Relaxed structures from a DFT study of the gas-phase oxidative addition Ru(cod)(CO)2 + SiH2Cl2 → RuH(SiHCl2)(cod)(CO)2; cod: 1,5-cyclooctadiene

They can include metastable forms and fragments. Learned potentials proposed many of the starting structures.

A free molecule (10 C, 2 Cl, 14 H, 2 O, 1 Ru and 1 Si atoms, singlet), relaxed in ωB97X-D3(BJ):
30
pbc="F F F"
Ru 0.539 -0.297 0.947
C 0.93 0.482 -1.165
H 1.988 0.759 -1.196
C 0.064 1.384 -0.565
H 0.525 2.275 -0.133
C -1.425 1.468 -0.878
H -1.733 2.521 -0.797
H -1.576 1.195 -1.934
C -2.325 0.615 0.032
H -3.272 0.377 -0.488
H -2.61 1.207 0.916
C -1.684 -0.669 0.519
H -2.1 -1.068 1.45
C -0.944 -1.54 -0.272
H -0.825 -2.561 0.1
C -0.748 -1.36 -1.773
H -1.646 -0.879 -2.19
H -0.704 -2.356 -2.237
C 0.515 -0.577 -2.166
H 1.356 -1.276 -2.276
H 0.377 -0.097 -3.153
C 0.707 -1.626 2.274
O 0.8 -2.461 3.045
C -0.087 1.074 2.182
O -0.393 1.875 2.933
Cl 3.224 0.246 3.455
Si 2.711 0.416 1.447
H 3.852 -0.212 0.741
Cl 2.995 2.445 1.016
H 1.489 -1.358 0.166

The reactants' complex (10 C, 2 Cl, 14 H, 2 O, 1 Ru and 1 Si atoms, singlet), relaxed in ωB97X-D3(BJ):
30
pbc="F F F"
Ru -0.061 -0.22 -0.985
C -1.563 1.09 -0.157
H -2.39 1.299 -0.847
C -0.343 1.808 -0.423
H -0.374 2.474 -1.293
C 0.593 2.319 0.676
H 0.004 2.569 1.573
H 1.044 3.268 0.349
C 1.723 1.337 1.021
H 2.111 1.519 2.041
H 2.568 1.506 0.336
C 1.325 -0.116 0.891
H 2.143 -0.817 0.696
C 0.119 -0.653 1.287
H 0.061 -1.746 1.31
C -0.931 0.096 2.092
H -0.434 0.881 2.679
H -1.359 -0.602 2.829
C -2.048 0.689 1.224
H -2.839 -0.068 1.094
H -2.527 1.54 1.747
C 1.649 -0.559 -1.736
O 2.704 -0.627 -2.197
C -0.722 0.214 -2.68
O -1.139 0.53 -3.7
Cl -1.402 -2.464 -0.992
Si 0.163 -3.597 -1.702
H 0.662 -3.002 -2.948
H -0.367 -4.961 -1.889
Cl 1.632 -3.708 -0.297
